Al3 Cd1 La2 (R-3m) | DFT (PBEsol) | formation energy: -0.46 eV per atom
Tl3SnSbSe4 (Cm) | r²SCAN+rVV10 | formation energy: -0.37 eV per atom